DFT results

product complex of the gas-phase protolysis Pt(CH3)3Cp + HCOOH → Pt(HCOO)(CH3)3 + CpH, 2S+1 = 1 by r2SCAN-D4//ωB97X-D3(BJ) (remark: not checked against measurements) -> 298 K enthalpy referenced to the isolated reactants -39.3 kJ/mol
precursor complex in the gas-phase ligand metathesis of WH2Cl4 with AlH3 giving WH3Cl3 and AlH2Cl, 2S+1 = 1 by r2SCAN-D4//ωB97X-D3(BJ) (remark: not checked against measurements) -> 298 K enthalpy referenced to the isolated reactants -113.5 kJ/mol
precursor complex in the gas-phase ligand metathesis of WO2(CH3)Cl with Al(CH3)3 giving WO2(CH3)2 and Al(CH3)2Cl, 2S+1 = 1 by PW6B95-D3(BJ)//ωB97X-D3(BJ) (remark: not checked against measurements) -> 298 K enthalpy referenced to the isolated reactants -77.0 kJ/mol
reactant complex of the gas-phase ligand exchange Ir(Me-amd)(CO)2 + AlH3 → IrH(CO)2 + AlH2(Me-amd), singlet; Me-amd: N,N'-dimethylacetamidinate by ωB97M-V//ωB97X-D3(BJ) (remark: not checked against measurements) -> 298 K enthalpy referenced to the isolated reactants -108.3 kJ/mol
reactant complex (RC) of the protolysis WO(OH)F3(g) + H2O(g) → WO(OH)2F2(g) + HF(g), 2S+1 = 1 by PW6B95-D3(BJ)//ωB97X-D3(BJ) (remark: not checked against measurements) -> 298 K enthalpy referenced to the isolated reactants -71.0 kJ/mol
reaction intermediate of Nb(CH3O)5 + AlCl3 → Nb(CH3O)4Cl + Al(CH3O)Cl2 (ligand exchange, gas phase), singlet state, old and new bonds both present by PW6B95-D3(BJ)//ωB97X-D3(BJ) (remark: not checked against measurements) -> 298 K enthalpy referenced to the isolated reactants -213.7 kJ/mol
product complex of the gas-phase reaction Hf(CH3)2Cp2 + SiCl(OSiH3)3 → Hf(CH3)2CpCl + Si(OSiH3)3(cyclo[CHCHCHCHCH]), singlet; second reactant: a molecular model of a chloride; surface modeled: silica by PBE0-D3(BJ)//ωB97X-D3(BJ) (remark: not checked against measurements) -> 298 K enthalpy referenced to the isolated reactants 20.6 kJ/mol
product complex of the gas-phase reaction Zr(N(CH3)2)4 + C6H5OH → Zr(OC6H5)(N(CH3)2)3 + HN(CH3)2, singlet; second reactant: a molecular model of a phenolic hydroxyl; surface modeled: an oxidised carbon mask, or a resist by r2SCAN-D4//ωB97X-D3(BJ) (remark: not checked against measurements) -> 298 K enthalpy referenced to the isolated reactants -146.5 kJ/mol